Simulation summary

Formula  System  Theory  Remark  Result
amorphous InGaZnO4 of low density (4.75 g/cm³)  O atom (bonded to 1 In, 1 Ga and 1 Zn; 3.36 Å from the defect) at an O vacancy holding one H (charge -1; as H on metal; the missing O was bonded to 2 In, 1 Ga and 1 Zn; nearest metals Ga at 1.7 Å, Zn at 2.6 Å, In at 2.6 Å, In at 3.0 Å and Zn at 3.4 Å)  HSE06 on r²SCAN geometries  such values missed their lab check; a learned potential made the glass; it may ionize in a larger cell; metals trap two of the electrons, and in HSE06 such forms are almost never as stable as charge +1; includes a lasting rearrangement of the glass  NQCC C_Q for ¹⁷O 5.81 MHz
amorphous multicomponent oxide with In, Ga and Zn cations in a mole ratio of 2:2:1  O atom (bonded to 1 In and 2 Ga; 2.72 Å from the defect) at interstitial H (charge -1; as H on metal; nearest metals Zn at 1.7 Å, Ga at 1.7 Å, Ga at 3.1 Å, Ga at 3.4 Å and Zn at 3.5 Å)  HSE06 on r²SCAN geometries  such values missed their lab check; a learned potential made the glass; usually not the lowest form at this charge  NQCC C_Q for ¹⁷O 6.12 MHz
amorphous In-Ga-Zn oxide (In:Ga:Zn = 1:4:1)  O atom (bonded to 3 Ga; 3.51 Å from the defect) at interstitial H (charge +1; as a hydroxyl; nearest metals Ga at 2.5 Å, In at 2.7 Å, Ga at 2.8 Å, In at 3.1 Å and Ga at 3.2 Å)  LAK on r²SCAN geometries  such values missed their lab check; a learned potential made the glass  NQCC C_Q for ¹⁷O 6.13 MHz
amorphous multicomponent oxide with In, Ga and Zn cations in a mole ratio of 1:1:2  O atom (bonded to 1 Ga and 2 Zn at 1.80 to 1.93 Å), undefected host, quenched structure no. 4  r²SCAN with semicore states  such values missed their lab check; a learned potential made the glass  NQCC C_Q for ¹⁷O 4.60 MHz
indium gallium oxide (amorphous, 3 In per 1 Ga)  O atom (bonded to 1 In and 2 Ga at 1.90 to 2.12 Å), undefected host, quenched structure no. 1  LAK on r²SCAN geometries  such values missed their lab check; a learned potential made the glass  NQCC C_Q for ¹⁷O 4.43 MHz
amorphous In-Ga-Zn oxide (In:Ga:Zn = 3:1:2)  O atom (bonded to 3 In and 1 Zn; 3.82 Å from the defect) at an O vacancy holding one H (charge +1; as H on metal; the missing O was bonded to 3 In and 1 Zn; nearest metals Zn at 1.8 Å, In at 2.1 Å, In at 2.5 Å, In at 2.6 Å and Zn at 3.6 Å)  HSE06 on r²SCAN geometries  such values missed their lab check; a learned potential made the glass  NQCC C_Q for ¹⁷O 1.72 MHz
amorphous In-Ga-Zn oxide (In:Ga:Zn = 4:2:3)  O atom (bonded to 2 In and 1 Ga; 2.77 Å from the defect) at an O vacancy (charge +2; the missing O was bonded to 3 In; nearest metals In at 2.3 Å, In at 2.4 Å, In at 2.7 Å, Ga at 3.0 Å and Zn at 3.1 Å)  HSE06 on r²SCAN geometries  such values missed their lab check; a learned potential made the glass; includes a lasting rearrangement of the glass  NQCC C_Q for ¹⁷O 4.88 MHz
amorphous form of Ga₂O₃  O atom (bonded to 3 Ga; to 4 Ga without the defect; 2.68 Å from the defect) at interstitial H (charge -1; as a hydroxyl; nearest metals Ga at 2.4 Å, Ga at 2.5 Å, Ga at 2.5 Å, Ga at 2.6 Å and Ga at 2.7 Å)  DFT-r2SCAN  such values missed their lab check; a learned potential made the glass; metals trap two of the electrons, and in HSE06 such forms are almost never as stable as charge +1; includes a lasting rearrangement of the glass  NQCC C_Q for ¹⁷O 4.53 MHz; electric field gradient asymmetry parameter 0.62
amorphous multicomponent oxide with In, Ga and Zn cations in a mole ratio of 2:1:2  O atom (bonded to 1 In and 3 Zn; 2.89 Å from the defect) at interstitial H (charge +1; as a hydroxyl; nearest metals In at 2.6 Å, In at 2.7 Å, Zn at 2.7 Å, Zn at 2.8 Å and Zn at 3.0 Å)  LAK on r²SCAN geometries  such values missed their lab check; a learned potential made the glass  NQCC C_Q for ¹⁷O 1.34 MHz
amorphous Ga-Zn oxide (Ga:Zn = 1:5)  O atom (bonded to 2 Ga and 1 Zn; 2.53 Å from the defect) at an O vacancy holding two H (charge +2; as one H on metal and a hydroxyl; the missing O was bonded to 2 Ga and 1 Zn; nearest metals Ga at 1.4 Å, Zn at 1.9 Å, Ga at 2.3 Å, Zn at 3.6 Å and Zn at 3.6 Å)  LAK on r²SCAN geometries  such values missed their lab check; a learned potential made the glass; includes a lasting rearrangement of the glass  NQCC C_Q for ¹⁷O 5.10 MHz
amorphous multicomponent oxide with In, Ga and Zn cations in a mole ratio of 1:3:6  O atom (bonded to 1 Ga and 2 Zn; 2.77 Å from the defect) at interstitial H (charge -1; as H on metal; nearest metals Zn at 1.6 Å, Zn at 1.7 Å, Ga at 2.3 Å, Zn at 2.9 Å and Zn at 3.0 Å)  LAK on r²SCAN geometries  such values missed their lab check; a learned potential made the glass; usually not the lowest form at this charge  NQCC C_Q for ¹⁷O 4.56 MHz
amorphous multicomponent oxide with In, Ga and Zn cations in a mole ratio of 10:1:1  O atom (bonded to 4 In; 3.81 Å from the defect) at an O vacancy holding one H (charge +1; as H on metal; the missing O was bonded to 4 In; nearest metals In at 2.1 Å, In at 2.2 Å, In at 2.3 Å, In at 2.6 Å and In at 3.5 Å)  DFT-r2SCAN  such values missed their lab check; a learned potential made the glass  NQCC C_Q for ¹⁷O 2.95 MHz; electric field gradient asymmetry parameter 0.32
amorphous multicomponent oxide with In, Ga and Zn cations in a mole ratio of 3:2:1  O atom (bonded to 2 In and 1 Ga at 1.86 to 2.11 Å) (the higher in coupling of 2 such), undefected host, quenched structure no. 2  DFT-r2SCAN  such values missed their lab check; a learned potential made the glass  NQCC C_Q for ¹⁷O 5.54 MHz; electric field gradient asymmetry parameter 0.58
amorphous In-Ga-Zn oxide (In:Ga:Zn = 1:3:2)  O atom (bonded to 1 In and 2 Ga; 3.53 Å from the defect) at an O vacancy (charge 0; the missing O was bonded to 1 In, 1 Ga and 1 Zn; nearest metals Ga at 1.4 Å, Zn at 1.6 Å, In at 2.4 Å, Ga at 3.1 Å and In at 3.4 Å)  DFT-r2SCAN  such values missed their lab check; a learned potential made the glass  NQCC C_Q for ¹⁷O 4.99 MHz; electric field gradient asymmetry parameter 0.32
amorphous In-Ga-Zn oxide (In:Ga:Zn = 2:1:3)  O atom (bonded to 3 In and 1 Zn; 2.68 Å from the defect) at an O vacancy holding one H (charge -1; as H on metal; the missing O was bonded to 2 In and 1 Zn; nearest metals Zn at 1.8 Å, In at 2.1 Å, In at 2.3 Å, In at 3.3 Å and In at 3.4 Å)  LAK on r²SCAN geometries  such values missed their lab check; a learned potential made the glass; metals trap two of the electrons, and in HSE06 such forms are almost never as stable as charge +1; includes a lasting rearrangement of the glass  NQCC C_Q for ¹⁷O 1.33 MHz
indium gallium oxide (amorphous, 1 In per 1 Ga)  O atom (bonded to 3 In; 3.16 Å from the defect) at an O vacancy holding one H (charge -1; as H on metal; the missing O was bonded to 1 In and 2 Ga; nearest metals Ga at 1.9 Å, Ga at 2.1 Å, In at 2.2 Å, In at 3.5 Å and Ga at 3.7 Å)  DFT-r2SCAN  such values missed their lab check; a learned potential made the glass; metals trap two of the electrons, and in HSE06 such forms are almost never as stable as charge +1  NQCC C_Q for ¹⁷O 4.65 MHz; electric field gradient asymmetry parameter 0.56
indium zinc oxide (amorphous, 1 In per 1 Zn)  O atom (bonded to 1 In and 3 Zn; 3.10 Å from the defect) at an O vacancy holding one H (charge +1; as H on metal; the missing O was bonded to 1 In and 3 Zn; nearest metals Zn at 1.9 Å, In at 1.9 Å, Zn at 2.1 Å, Zn at 2.6 Å and Zn at 3.3 Å)  LAK on r²SCAN geometries  such values missed their lab check; a learned potential made the glass  NQCC C_Q for ¹⁷O -1.30 MHz
amorphous In-Zn oxide (In:Zn = 1:3)  O atom (bonded to 1 In and 2 Zn; to 2 In and 2 Zn without the defect; 2.83 Å from the defect) at an O vacancy (charge +2; the missing O was bonded to 4 Zn; nearest metals Zn at 2.4 Å, Zn at 2.5 Å, Zn at 2.6 Å, Zn at 2.6 Å and Zn at 3.3 Å)  DFT-r2SCAN  such values missed their lab check; a learned potential made the glass; includes a lasting rearrangement of the glass  NQCC C_Q for ¹⁷O 3.53 MHz; electric field gradient asymmetry parameter 0.46
amorphous multicomponent oxide with In, Ga and Zn cations in a mole ratio of 5:1:3  O atom (bonded to 2 In and 2 Zn; 3.08 Å from the defect) at interstitial H (charge -1; as H on metal; nearest metals In at 1.8 Å, In at 2.1 Å, Zn at 2.3 Å, In at 3.2 Å and In at 3.3 Å)  DFT-r2SCAN  such values missed their lab check; a learned potential made the glass; usually not the lowest form at this charge; includes a lasting rearrangement of the glass  NQCC C_Q for ¹⁷O 1.32 MHz; electric field gradient asymmetry parameter 0.53
gallium zinc oxide (amorphous, 5 Ga per 1 Zn)  O atom (bonded to 3 Ga at 1.84 to 2.03 Å), undefected host, quenched structure no. 1  DFT-r2SCAN  such values missed their lab check; a learned potential made the glass  NQCC C_Q for ¹⁷O 5.33 MHz; electric field gradient asymmetry parameter 0.12
amorphous multicomponent oxide with In, Ga and Zn cations in a mole ratio of 2:1:1  O atom (bonded to 1 In and 2 Ga; 3.47 Å from the defect) at an O vacancy holding one H (charge -1; as H on metal; the missing O was bonded to 1 In, 1 Ga and 1 Zn; nearest metals In at 2.2 Å, In at 2.6 Å, Ga at 3.3 Å, Zn at 3.6 Å and Ga at 3.8 Å)  HSE06 on r²SCAN geometries  such values missed their lab check; a learned potential made the glass; it may ionize in a larger cell; metals trap two of the electrons, and in HSE06 such forms are almost never as stable as charge +1; includes a lasting rearrangement of the glass  NQCC C_Q for ¹⁷O 6.20 MHz
amorphous multicomponent oxide with In, Ga and Zn cations in a mole ratio of 3:1:1  O atom (bonded to 2 In, 1 Ga and 1 Zn; 2.83 Å from the defect) at an O vacancy holding one H (charge +1; as H on metal; the missing O was bonded to 3 In; nearest metals In at 2.1 Å, In at 2.1 Å, In at 2.1 Å, Ga at 3.5 Å and In at 3.8 Å)  HSE06 on r²SCAN geometries  such values missed their lab check; a learned potential made the glass  NQCC C_Q for ¹⁷O 2.57 MHz
amorphous multicomponent oxide with In, Ga and Zn cations in a mole ratio of 1:2:1  O atom (bonded to 2 In, 1 Ga and 1 Zn; 2.88 Å from the defect) at an O vacancy holding one H (charge -1; as H on metal; the missing O was bonded to 1 Ga and 3 Zn; nearest metals Zn at 1.7 Å, Zn at 1.8 Å, Zn at 2.3 Å, Ga at 2.8 Å and In at 3.5 Å)  DFT-r2SCAN  such values missed their lab check; a learned potential made the glass; metals trap two of the electrons, and in HSE06 such forms are almost never as stable as charge +1; the sign means little, as η is near 1  NQCC C_Q for ¹⁷O -2.51 MHz; electric field gradient asymmetry parameter 0.97